DFT results

| crystal | symmetry | system | method | remark | result |
|---|---|---|---|---|---|
| YCoGe2 | Cmcm, #63 | single-crystalline, specularity parameter p = 0, average over crystal orientations | PBEsol + a Boltzmann size-effect model | not checked against measurements; its bulk resistivity comes from a calculation that missed its lab check | thin-film resistivity at 295 K (5 nm thick) 49.8 μΩ cm; thin-film resistivity at 295 K (10 nm thick) 39.9 μΩ cm; thin-film resistivity at 295 K (20 nm thick) 34.8 μΩ cm; thin-film resistivity at 295 K (50 nm thick) 32.0 μΩ cm |
| Nb5B6 | Cmmm, #65 | (010) top surface, in-plane current perpendicular to [100], single crystal, fully diffuse surfaces, setting with a < b | r2SCAN + a Boltzmann size-effect model | not checked against measurements; its bulk resistivity comes from a calculation that missed its lab check | thin-film resistivity at 295 K (5 nm thick) 24.6 μΩ cm; thin-film resistivity at 295 K (10 nm thick) 19.5 μΩ cm; thin-film resistivity at 295 K (20 nm thick) 16.5 μΩ cm |